formula & space group & case & method & remark & result \\
\hline
amorphous indium gallium zinc oxide with an atomic ratio of In:Ga:Zn = 2:3:1 & - & O atom (neighbours Ga at 1.85 Å (which has 4 O), Zn at 2.02 Å (4 O), Ga at 2.15 Å (6 O), In at 2.17 Å (5 O); 3.77 Å from the defect) at an O vacancy (charge +2; the missing O was bonded to 1 In, 2 Ga and 1 Zn; nearest metals In at 2.0 Å, Ga at 2.0 Å, Zn at 2.2 Å, Ga at 2.4 Å and Ga at 3.4 Å) & LAK ΔSCF on r2SCAN geometries & not checked against measurements; a learned potential made the glass; includes a lasting rearrangement of the glass; without the cell's charged background, about 0.2 eV higher per unit of positive charge & O 1s chemical shift in binding energy, referenced to the average of all O sites in the defect-free film 0.25 eV \\
cubic Ag & No. 225 & under (001)[110] shear, all other stress components relaxed & r2SCAN meta-GGA & this method missed its lab check; in r2SCAN an instability sets in before the peak & ideal shear strength (ISS) taken as the first peak in true stress 4.64 GPa; theoretical shear strength normalised by the shear modulus 0.112 \\
hexagonal Ti₂AlN & No. 194 & Fᵢ diffusion & PBEsol on rescaled r2SCAN geometries & not checked against measurements & migration barrier for 3D diffusion without ZPE correction 5.32 eV; 3D diffusion barrier with r2SCAN zero-point correction 5.34 eV \\
O interstitial defect in amorphous InGaZnO₄ & - & site hosting a peroxide anion at net defect charge 0, cation–O distances 1.88 Å (Ga) and 2.07 Å (Zn) for one atom, 2.00 and 2.22 Å (both Zn) for the other & r2SCAN meta-GGA & a learned potential made the glass; not checked against measurements, and a related check on crystals missed; a single hole may be bound too weakly; one site in one model; includes a lasting rearrangement of the glass; a lower form of another sort isn't counted & effective electron–electron correlation energy U -0.26 eV \\
(110) surface of aluminum, initially bare, with 6.7 oxygen atoms added per square nanometer & - & recoil ejection of O from the surface, outermost O atom with 2 O-Al bonds to the surface, 10.56 eV recoil along the outward surface normal, 0.90 nm² cell, 0 K, single trajectory & r2SCAN molecular dynamics & - & change in potential energy ΔU at t = 4.95 fs 2.25 eV; change in potential energy ΔU at t = 10.99 fs 5.53 eV; change in potential energy ΔU at t = 19.34 fs 7.62 eV; change in potential energy ΔU at t = 28.22 fs 8.22 eV; change in potential energy ΔU at t = 40.5 fs 8.74 eV; change in potential energy ΔU at t = 54.28 fs 8.80 eV \\
bare TiO₂(110) in the rutile structure & - & ordered monolayer of the sulfonic acid C10H5F17O3S (R-SO3H → RSO3* + H*, R = 1H,1H,2H,2H-perfluorodecyl, H* on a surface anion), molecules packed at 3.49 per nm², 2 to a cell & optB88-vdW on rev-vdW-DF2 geometries & not checked against measurements; sensitive to the slab's thickness & grafting energy per molecule from the vapour onto the ungrafted surface (favourable when negative) -3.02 eV \\
otherwise H-covered Ge(110) & - & reaction Ga(CH3)2* + H* → GaCH3* + CH4(g) (elimination from an adsorbed fragment; the group's CH3 leaves with the other site's H) at two bonded surface atoms (Ge-Ga(CH3)2 and Ge-H), 1.36 nm² cell & rev-vdW-DF2//r2SCAN+rVV10 & not checked against measurements & energy barrier 1.67 eV; E_b,rev referenced to the adsorbed products 1.58 eV \\
Hf₀.₅Zr₀.₅O₂:(Al,H) in the polar Pca2₁ phase, 3.12% cation-site Al and 1.56% anion-site H & - & zero stress, single Zr₁₆Hf₁₅AlO₆₃H SQS, lowest-energy unconstrained switching path found, 32 f.u. reversed & r2SCAN+rVV10 & - & volume per cation site at the transition state 33.33 Å^3; calculated band gap (at the transition state) 4.73 eV \\